hydroxylated bixbyite Y2O3(111), with 3.1 bridging OH per nm², reaction O-H* + TiCl4 → O-TiCl3* + HCl (first ligand exchange), 1.94 nm² cell; r2SCAN+rVV10; H-Cl distance at the transition state (a bond that the reaction forms) 1.42 Å; Ti-O distance at the transition state (a bond that the reaction forms) 1.75 Å; O-H distance at the transition state (a bond that the reaction breaks) 1.43 Å; Ti-Cl distance at the transition state (a bond that the reaction breaks) 2.84 Å; lower bound on the transition state's imaginary frequency 257 cm-1